DFT results

low-density amorphous InGaZnO$_4$ (5.24 g/cm³), O atom (bonded to 2 Ga and 1 Zn at 1.81 to 2.09 Å), no defects, quench #1 by r²SCAN with semicore states (remark: such values missed their lab check; a learned potential made the glass) -> C_Q(¹⁷O) 5.38 MHz